Computed values

We ran DFT-r2SCAN on the (110) Pt<sub>2</sub>Ta<sub>3</sub> surface (#139) and found that its surface energy γ is 2.25 J/m2.